We ran r2SCAN on LiI (P63mc) and found that its hydrostatic piezoelectric coefficient d_h is 0.5 pC/N, its minimum principal piezoelectric strain coefficient for a field along the polar axis is -6.4 pC/N, its highest piezoelectric charge constant in shear is 17.7 pC/N and its highest piezoelectric coupling k² for thickness-shear vibration is 4.6 %.
We ran r2SCAN on Mo1 O3 (P31m) and found that its hydrostatic piezoelectric coefficient d_h is 16.5 pC/N, its minimum principal piezoelectric strain coefficient for a field along the polar axis is -14.5 pC/N, its highest piezoelectric charge constant in shear is 66.2 pC/N and its highest piezoelectric coupling k² for thickness-shear vibration is 56.9 %.
We ran r2SCAN on α-quartz GeO2 (P3121) and found that its hydrostatic piezoelectric coefficient d_h is 0.0 pC/N, its highest piezoelectric charge constant in shear is 13.5 pC/N and its highest piezoelectric coupling k² for thickness-shear vibration is 6.8 %.
When SrMgH4 (Cmc21) is calculated with r2SCAN, the hydrostatic piezoelectric coefficient d_h is 6.7 pC/N, the minimum principal piezoelectric strain coefficient for a field along the polar axis is -9.6 pC/N, the highest piezoelectric charge constant in shear is 21.9 pC/N and the highest piezoelectric coupling k² for thickness-shear vibration is 9.7 %.